Computed values

Crystal  Space group  System  Method  Remark  Result
Ta3Nb2TiC6  P1, No. 1  neutral tantalum-site vacancy (site 2 of 3), 24-atom host supercell  r2SCAN+SOC  -  density of states N(E) averaged over approximately E_F ± 0.4 eV 0.262 states/eV per atom
BaCaCu2Si2  P-3m1, No. 164  -  DFT (LDA)  doubtful: it includes the strain energy of another functional's geometry  ΔH_f -0.34 eV per atom
In3As2Sb  Cmc21, No. 36  lead substitutional on indium (site 3 of 3), with 16.7% lead  hybrid DFT (HSE06)  -  calculated highest occupied to lowest unoccupied eigenvalue gap 0.000 eV
YRu2CP  C2/c, No. 15  strontium substitutional on yttrium, 1 out of 6  hybrid DFT (HSE06)  -  substitution energy 1.94 eV
(010)-oriented SrAu2SnSe4 surface  I222, No. 23  slab thickness = 7.9 Å  PET-MAD-S 1.6 (machine-learned potential)  -  specific surface energy 0.26 J/m2
Mn2AlSi  -  (100) film, about 8 Å thick (on the ordered crystal's own axes), with Ga for the outermost Al  DFT-PBEsol  -  density of states N(E) averaged over approximately E_F ± 0.2 eV 0.691 states/eV per atom; spin polarization near the Fermi level -3.23 %; highest spin magnetic moment among all atomic sites 2.855 μ_B
YScSb2  P-3m1  neutral Sb interstitial, 36-atom cell, from the pure elements  PET-MAD-S 1.6 (machine-learned potential)  -  formation energy 2.29 eV
V3B2  P4/mbm  Sb substituting for V (12-fold site), 1 in 18  SOGGA  -  density of states N(E) averaged over approximately E_F ± 0.4 eV 0.396 states/eV per atom
Sr2Pd2Ag  P4/mbm  (100) surface, 18.5 Å film  TM  -  WF 2.50 eV
MgVPd14  P4/mmm, No. 123  silver substitutional on palladium (site 1 of 5), 1 out of 28  DFT (r2SCAN)  doubtful  total spin moment m_s of the cell 2.046 μ_B
WSi2O6  C2/c, No. 15  niobium substitutional on tungsten, 1 out of 4  DFT-PBEsol  -  density of states N(E) averaged over approximately E_F ± 0.4 eV 0.168 states/eV per atom
Hf3Ge  P1  Al substituting for Ge, 1 in 8  DFT (r2SCAN)  -  density of states N(E) averaged over approximately E_F ± 0.4 eV 0.828 states/eV per atom